First-principles data

otherwise uncovered (110) surface of GaP, reaction CH3* → CH3(g) (desorption of a radical) at a surface Ga atom, one P neighbor left uncapped, A_cell = 1.25 nm²
functional: RPBE//r²SCAN+rVV10
remark: not checked against measurements
desorption energy: 0.91 eV